Simulation summary

Cu3Si [P63/mmc], (0001) surface, 6.1 Å film
functional: SevenNet-0 (machine-learned potential)
surface energy: 0.94 J/m²

(11-20)-oriented ZnInPS surface [R3m, No. 160], 8.0-Å-thick slab
functional: DFT (r2SCAN)
surface energy: 0.55 J/m²

(100)-oriented ordered Mg0.5Cd0.5S0.5Se0.5 surface [Pmn21, No. 31], 10.4-Å-thick slab
functional: DFT (r2SCAN)
surface energy: 0.45 J/m²

Ca-Au-Al compound CaAuAl2 [Cmcm, No. 63], (001)-oriented surface, 14.0-Å-thick slab
functional: PET-MAD-S 1.6 (machine-learned potential)
surface energy: 1.37 J/m²

Fe-Co-Ni compound Fe5CoNi4 [P4/mmm, No. 123], (110)-oriented surface, 5.2-Å-thick slab
functional: hybrid DFT (HSE06)
remark: doubtful: it includes the strain energy of another functional's geometry
surface energy: 1.94 J/m²

(11-20)-oriented ordered Hf0.5Zr0.25Ti0.25N surface [R-3m, No. 166], 4.7-Å-thick slab
functional: PET-MAD-S 1.6 (machine-learned potential)
surface energy: 3.00 J/m²

In-Au-Sn compound InAu3Sn [Pmmn, No. 59], (001)-oriented surface, 9.8-Å-thick slab
functional: DFT (r2SCAN)
surface energy: 0.67 J/m²

Al2O3 [P21/c], (001) surface, 7.5 Å film
functional: hybrid DFT (HSE06)
surface energy: 1.24 J/m²
experiment: Al2O3 (phase not stated): mean surface energy = 0.905 J/m² (face)

SrNi2ZnF8 [Cmmm], (100) surface, 10.2 Å film
functional: hybrid DFT (HSE06)
surface energy: 0.56 J/m²

Sr-Mg-Zn-In compound SrMg2Zn2In2 [R-3m, No. 166], (11-20)-oriented surface, 4.6-Å-thick slab
functional: DFT-PBEsol
surface energy: 0.71 J/m²

V-W-Mo-Ru compound VWMoRu [F-43m, No. 216], (110)-oriented surface, 4.3-Å-thick slab
functional: r2SCAN+SOC
surface energy: 2.77 J/m²

α-Rb2Te [Pnma], (001) surface, 10.9 Å film
functional: BEEF-vdW
remark: doubtful: it includes the strain energy of another functional's geometry
surface energy: 0.25 J/m²

Mo-Co-Ni compound MoCoNi2 [Cmcm, No. 63], (001)-oriented surface, 4.1-Å-thick slab
functional: MACE-MPA-0 (machine-learned potential)
surface energy: 2.20 J/m²

Hf3Ti2In [Cmmm], (010) surface, 19.8 Å film
functional: DFT (r2SCAN)
surface energy: 2.16 J/m²

(010)-oriented CsRbHOCl surface [Cm, No. 8], 6.5-Å-thick slab
functional: MACE-MPA-0 (machine-learned potential)
remark: doubtful
surface energy: 0.34 J/m²

ZrTiNbN3 [C2/c], (010) surface, 14.0 Å film
functional: r2SCAN+D3(BJ)+SOC
remark: doubtful: it includes the strain energy of another functional's geometry
surface energy: 3.03 J/m²

Ti2TaW2Mo4 [C2/m], (001) surface, 13.4 Å film
functional: r2SCAN+rVV10+SOC
remark: doubtful: it includes the strain energy of another functional's geometry
surface energy: 3.00 J/m²

SnTiO3 (tin titanium oxide) [P21/m, No. 11], (010)-oriented surface, 3.7-Å-thick slab
functional: MS1
remark: doubtful: it includes the strain energy of another functional's geometry
surface energy: 0.34 J/m²

V-Ru compound V3Ru [Cmcm, No. 63], (001)-oriented surface, 4.2-Å-thick slab
functional: WC
remark: doubtful: it includes the strain energy of another functional's geometry
surface energy: 3.13 J/m²

Ti-Ru-Ni-Al compound Ti2Ru3Ni2Al3 [C2/m, No. 12], (110)-oriented surface, 8.0-Å-thick slab
functional: DFT-PBEsol
surface energy: 2.50 J/m²

Au3Sn2Sb2 (gold tin antimonide) [C2/m, No. 12], (110)-oriented surface, 8.1-Å-thick slab
functional: BLYP
remark: doubtful: it includes the strain energy of another functional's geometry
surface energy: 0.12 J/m²

Na2UO4 (sodium uranium oxide) [Pbam, No. 55], (100)-oriented surface, 14.2-Å-thick slab
functional: hybrid DFT (HSE06)
surface energy: 0.53 J/m²

Mo-Fe compound MoFe4 [I4/m, No. 87], (110)-oriented surface, 4.5-Å-thick slab
functional: DFT-PBEsol
surface energy: 3.19 J/m²

CoNi2Si6 (cobalt nickel silicide) [C2/m, No. 12], (100)-oriented surface, 3.8-Å-thick slab
functional: MACE-MPA-0 (machine-learned potential)
surface energy: 1.40 J/m²